Computed values

We ran r²SCAN on C12H8Br2AuN4 in P-1 and found that its longest distance from Br to its first shell of neighbours is 3.125 Å. We ran r2SCAN+D3(BJ) on C18H18Br2N2O2 in P-1, no. 2 and found that its longest distance from Br to its first shell of neighbours is 1.904 Å. When Br1 O2 U1 in Cmcm, no. 63 (+2.4% uniaxial strain along [100]) is calculated with rVV10, the longest distance from Br to its first shell of neighbours is 3.058 Å and the mean transverse strain is -0.372 %. We ran HSE06+D3 on PbH3Br in Cmc21 (at 2.5 GPa) and found that its longest distance from Br to its first shell of neighbours is 2.984 Å and its change in volume is -16.58 %. When C10H4Br4N2 in Cc (at 2 GPa) is calculated with r2SCAN+D3(BJ), the longest distance from Br to its first shell of neighbours is 1.899 Å and the change in volume is -11.63 %. When Br2 Cu1 Fe1 I2 in P1, no. 1 is calculated with HSE, the longest distance from Br to its first shell of neighbours is 2.495 Å. We ran HSE06+D3 on C16H11BrO in P21/c (at 1.5 GPa) and found that its longest distance from Br to its first shell of neighbours is 1.919 Å and its change in volume is -9.810 %. When Ag1 Br12 Sb2 in P-1, no. 2 (+2.4% biaxial strain in the (001) plane) is calculated with r2SCAN+D3(BJ), the longest distance from Br to its first shell of neighbours is 2.771 Å and the strain normal to the (001) plane is -2.249 %.